Simulation summary

At the r2SCAN meta-GGA level, Ca8Al3 (C2/m) (remark: the magnetic order is undecided) shows a net magnetic moment μ of 0.05 μ_B/atom.
According to r2SCAN+rVV10, Mg7Zn2As2Te6 (P-4m2, #115) has a net magnetic moment μ of 0.00 μ_B/atom.